Computed values

crystal  case  method  remark  result
non-crystalline In–Ga–Zn oxide with [In]:[Ga]:[Zn] = 2:1:3  O atom (bonded to 3 In and 1 Zn at 1.91 to 2.22 Å), defect-free quenched configuration #4  HSE06 on r²SCAN geometries  such values missed their lab check; a learned potential made the glass  quadrupole coupling C_Q of ¹⁷O 1.92 MHz
amorphous ternary oxide containing gallium and zinc in a mole ratio of 5 to 1  O atom (bonded to 2 Ga and 1 Zn at 1.81 to 1.98 Å), defect-free quenched configuration #5  HSE06 on r²SCAN geometries  such values missed their lab check; a learned potential made the glass  quadrupole coupling C_Q of ¹⁷O 6.26 MHz
amorphous ternary oxide containing indium and zinc in a mole ratio of 1 to 5  O atom (neighbours Zn at 1.95 Å (which has 5 O), Zn at 1.99 Å (4 O), Zn at 2.02 Å (4 O), In at 2.08 Å (4 O); 2.54 Å from the defect) at interstitial H (charge -1; as H on metal; nearest metals Zn at 1.7 Å, In at 1.9 Å, In at 2.8 Å, Zn at 2.8 Å and Zn at 2.9 Å)  LAK on r²SCAN geometries  such values missed their lab check; a learned potential made the glass; usually not the lowest form at this charge  quadrupole coupling C_Q of ¹⁷O 1.43 MHz; field-gradient asymmetry η 0.39
amorphous ternary oxide containing gallium and zinc in a mole ratio of 2 to 1  O atom (bonded to 2 Ga and 1 Zn at 1.83 to 1.95 Å), defect-free quenched configuration #4  r²SCAN  such values missed their lab check; a learned potential made the glass  quadrupole coupling C_Q of ¹⁷O 6.11 MHz; field-gradient asymmetry η 0.35
amorphous-phase In₂O₃  O atom (bonded to 4 In; 3.51 Å from the defect) at an O vacancy holding two H (charge +2; as one H on metal and a hydroxyl; the missing O was bonded to 4 In; nearest metals In at 2.0 Å, In at 2.3 Å, In at 2.4 Å, In at 2.9 Å and In at 4.0 Å)  LAK on r²SCAN geometries  such values missed their lab check; a learned potential made the glass  quadrupole coupling C_Q of ¹⁷O 2.08 MHz
amorphous ternary oxide containing indium and zinc in a mole ratio of 5 to 1  O atom (bonded to 3 In; to 4 In without the defect; 2.70 Å from the defect) at an O vacancy holding two H (charge +2; as one H on metal and a hydroxyl; the missing O was bonded to 2 In and 1 Zn; nearest metals Zn at 1.9 Å, In at 2.3 Å, In at 2.5 Å, Zn at 2.7 Å and In at 3.4 Å)  LAK on r²SCAN geometries  such values missed their lab check; a learned potential made the glass  quadrupole coupling C_Q of ¹⁷O 5.36 MHz
non-crystalline In–Ga–Zn oxide with [In]:[Ga]:[Zn] = 3:2:1  O atom (of a hydroxyl; neighbours Ga at 1.99 Å (which has 5 O), Ga at 2.04 Å (6 O); H at 0.984 Å; 0.98 Å from the defect) at interstitial H (charge -1; as a hydroxyl; nearest metals Zn at 2.4 Å, Ga at 2.4 Å, Ga at 2.5 Å, Ga at 2.7 Å and In at 2.9 Å)  HSE06 on r²SCAN geometries  such values missed their lab check; a learned potential made the glass; metals trap two of the electrons, and in HSE06 such forms are almost never as stable as charge +1; includes a lasting rearrangement of the glass  quadrupole coupling C_Q of ¹⁷O -5.56 MHz; field-gradient asymmetry η 0.51
amorphous In-Zn oxide (In:Zn = 1:2)  O atom (bonded to 2 In and 2 Zn; 3.92 Å from the defect) at interstitial H (charge +1; as a hydroxyl; nearest metals Zn at 2.2 Å, Zn at 2.5 Å, In at 2.6 Å, In at 2.6 Å and In at 2.8 Å)  HSE06 on r²SCAN geometries  such values missed their lab check; a learned potential made the glass  quadrupole coupling C_Q of ¹⁷O 2.17 MHz
amorphous In-Ga-Zn oxide (In:Ga:Zn = 5:1:3)  O atom (bonded to 1 In, 1 Ga and 2 Zn at 1.90 to 2.17 Å), defect-free, quenched sample 6  r²SCAN  such values missed their lab check; a learned potential made the glass  quadrupole coupling C_Q of ¹⁷O 2.85 MHz; field-gradient asymmetry η 0.70
non-crystalline In–Ga–Zn oxide with [In]:[Ga]:[Zn] = 1:1:2  O atom (bonded to 1 In and 2 Zn; 3.26 Å from the defect) at interstitial H (charge -1; as a hydroxyl; nearest metals Zn at 2.2 Å, In at 2.4 Å, Zn at 2.4 Å, Zn at 2.7 Å and Zn at 3.0 Å)  LAK on r²SCAN geometries  such values missed their lab check; a learned potential made the glass; it may ionize in a larger cell; metals trap two of the electrons, and in HSE06 such forms are almost never as stable as charge +1  quadrupole coupling C_Q of ¹⁷O 4.52 MHz
non-crystalline In–Ga–Zn oxide with [In]:[Ga]:[Zn] = 2:3:1  O atom (bonded to 2 In and 1 Ga at 1.81 to 2.24 Å), defect-free quenched configuration #8  HSE06 on r²SCAN geometries  such values missed their lab check; a learned potential made the glass  quadrupole coupling C_Q of ¹⁷O 5.48 MHz
amorphous In-Ga-Zn oxide (In:Ga:Zn = 3:1:1)  O atom (bonded to 2 In and 1 Ga; 2.73 Å from the defect) at interstitial H (charge -1; as a hydroxyl; nearest metals Zn at 2.5 Å, Ga at 2.7 Å, In at 2.7 Å, Zn at 2.7 Å and In at 2.9 Å)  HSE06 on r²SCAN geometries  such values missed their lab check; a learned potential made the glass; it may ionize in a larger cell; metals trap two of the electrons, and in HSE06 such forms are almost never as stable as charge +1  quadrupole coupling C_Q of ¹⁷O 2.01 MHz
amorphous ternary oxide containing indium and gallium in a mole ratio of 3 to 1  O atom (neighbours In at 2.06 Å (which has 6 O), In at 2.11 Å (6 O), In at 2.13 Å (6 O); 3.42 Å from the defect) at an O vacancy with one H 2.3 Å away (charge -1; as H on metal; the missing O was bonded to 3 In; the metals nearest to the vacant site are In at 1.3 Å, In at 2.0 Å, In at 2.5 Å, In at 3.7 Å and In at 3.8 Å)  LAK on r²SCAN geometries  such values missed their lab check; a learned potential made the glass; the structure isn't a minimum in HSE06; it may ionize in a larger cell; metals trap two of the electrons, and in HSE06 such forms are almost never as stable as charge +1  quadrupole coupling C_Q of ¹⁷O -3.02 MHz; field-gradient asymmetry η 0.41
amorphous In-Ga-Zn oxide (In:Ga:Zn = 1:4:1)  O atom (of a hydroxyl; neighbours Ga at 1.93 Å (which has 4 O), Ga at 1.98 Å (5 O); H at 1.003 Å; 1.0 Å from the defect) at interstitial H (charge +1; as a hydroxyl; nearest metals Ga at 2.3 Å, Ga at 2.4 Å, Ga at 2.7 Å, Ga at 3.0 Å and Ga at 3.0 Å)  r²SCAN  such values missed their lab check; a learned potential made the glass  quadrupole coupling C_Q of ¹⁷O 5.03 MHz; field-gradient asymmetry η 0.52
non-crystalline In–Ga–Zn oxide with [In]:[Ga]:[Zn] = 5:1:6  O atom (bonded to 2 In and 1 Zn; 3.06 Å from the defect) at an O vacancy holding two H (charge +2; as one H on metal and a hydroxyl; the missing O was bonded to 2 In and 1 Ga; nearest metals Ga at 1.8 Å, In at 2.3 Å, In at 2.4 Å, Zn at 3.4 Å and Zn at 3.7 Å)  HSE06 on r²SCAN geometries  such values missed their lab check; a learned potential made the glass  quadrupole coupling C_Q of ¹⁷O 6.62 MHz
amorphous ternary oxide containing indium and gallium in a mole ratio of 2 to 1  O atom (bonded to 4 In; 3.55 Å from the defect) at an O vacancy holding one H (charge +1; as H on metal; the missing O was bonded to 1 In and 2 Ga; nearest metals In at 1.6 Å, Ga at 1.9 Å, Ga at 3.2 Å, In at 3.2 Å and Ga at 3.3 Å)  r²SCAN  such values missed their lab check; a learned potential made the glass; includes a lasting rearrangement of the glass  quadrupole coupling C_Q of ¹⁷O 1.11 MHz; field-gradient asymmetry η 0.53
amorphous In-Ga-Zn oxide (In:Ga:Zn = 1:3:2)  O atom (bonded to 1 Ga and 3 Zn; to 2 Ga and 1 Zn without the defect; 3.41 Å from the defect) at interstitial H (charge +1; as a hydroxyl; nearest metals Ga at 2.3 Å, Zn at 2.4 Å, Zn at 2.4 Å, Ga at 2.7 Å and Zn at 2.7 Å)  HSE06 on r²SCAN geometries  such values missed their lab check; a learned potential made the glass; the sign means little, as η is near 1  quadrupole coupling C_Q of ¹⁷O 2.20 MHz
amorphous ternary oxide containing gallium and zinc in a mole ratio of 1 to 5  O atom (bonded to 1 Ga and 3 Zn at 1.84 to 2.04 Å), defect-free quenched configuration #5  HSE06 on r²SCAN geometries  such values missed their lab check; a learned potential made the glass  quadrupole coupling C_Q of ¹⁷O 3.19 MHz
amorphous In-Zn oxide (In:Zn = 1:1)  O atom (bonded to 2 In and 2 Zn at 1.97 to 2.25 Å), defect-free, quenched sample 6  r²SCAN  such values missed their lab check; a learned potential made the glass  quadrupole coupling C_Q of ¹⁷O -1.49 MHz; field-gradient asymmetry η 0.41
amorphous In-Ga-Zn oxide (In:Ga:Zn = 10:1:1)  O atom (neighbours Zn at 1.92 Å (which has 4 O), In at 2.05 Å (5 O), In at 2.15 Å (6 O); 3.11 Å from the defect) at an O vacancy holding two H (charge 0; as two H on metals; the missing O was bonded to 2 Ga and 1 Zn; nearest metals Ga at 1.6 Å, Ga at 2.1 Å, Zn at 2.1 Å, Ga at 3.2 Å and In at 3.5 Å)  LAK on r²SCAN geometries  such values missed their lab check; a learned potential made the glass; includes a lasting rearrangement of the glass; the sign means little, as η is near 1  quadrupole coupling C_Q of ¹⁷O -4.37 MHz; field-gradient asymmetry η 0.89
amorphous ternary oxide containing indium and gallium in a mole ratio of 1 to 5  O atom (bonded to 3 Ga at 1.85 to 1.91 Å) (the lower in coupling of 2 such), defect-free quenched configuration #5  HSE06 on r²SCAN geometries  such values missed their lab check; a learned potential made the glass  quadrupole coupling C_Q of ¹⁷O 6.07 MHz
amorphous InGaZnO₄ quenched at 3 K/ps  O atom (bonded to 3 In and 1 Ga; 2.52 Å from the defect) at an O vacancy with one H 2.1 Å away (charge -1; as H on metal; the missing O was bonded to 2 In, 1 Ga and 1 Zn; the metals nearest to the vacant site are In at 1.3 Å, In at 2.1 Å, Ga at 2.3 Å, Zn at 2.7 Å and Ga at 3.4 Å)  r²SCAN  such values missed their lab check; a learned potential made the glass; metals trap two of the electrons, and in HSE06 such forms are almost never as stable as charge +1  quadrupole coupling C_Q of ¹⁷O -3.15 MHz; field-gradient asymmetry η 0.39
non-crystalline In–Ga–Zn oxide with [In]:[Ga]:[Zn] = 2:1:2  O atom (bonded to 1 In, 1 Ga and 2 Zn; 3.38 Å from the defect) at an O vacancy (charge +2; the missing O was bonded to 2 In and 1 Ga; nearest metals Ga at 2.0 Å, In at 2.4 Å, In at 2.4 Å, Zn at 3.1 Å and Ga at 3.3 Å)  r²SCAN  such values missed their lab check; a learned potential made the glass  quadrupole coupling C_Q of ¹⁷O 2.97 MHz; field-gradient asymmetry η 0.64
amorphous ternary oxide containing indium and gallium in a mole ratio of 1 to 1  O atom (neighbours Ga at 1.89 Å (which has 4 O), Ga at 1.92 Å (4 O), Ga at 1.97 Å (5 O); 2.43 Å from the defect) at an O vacancy holding one H (charge +1; as H on metal; the missing O was bonded to 3 Ga; nearest metals Ga at 1.7 Å, Ga at 2.0 Å, Ga at 2.3 Å, Ga at 3.3 Å and In at 3.5 Å)  r²SCAN  such values missed their lab check; a learned potential made the glass  quadrupole coupling C_Q of ¹⁷O 4.66 MHz; field-gradient asymmetry η 0.48